Calculated properties

We ran PBEsol on MoPt₂ [Immm, No. 71] and found that its longest distance from Mo to its first shell of neighbours is 2.781 Å.

When W3MoS8 [Imm2] (+2% biaxial strain in the (010) plane) is calculated with PBE+D3(BJ), the longest distance from Mo to its first shell of neighbours is 2.423 Å and the strain normal to the (010) plane is -0.645 %.

We ran PBE+D3(BJ) on W2MoVS8 [Pmm2] (+1% uniaxial strain along [001]) and found that its longest distance from Mo to its first shell of neighbours is 2.392 Å and its mean transverse strain is -0.163 %.

When NbMo3S7Se [Pm] (+3% biaxial strain in the (001) plane) is calculated with r2SCAN+D3(BJ), the longest distance from Mo to its first shell of neighbours is 2.556 Å and the strain normal to the (001) plane is -0.939 %.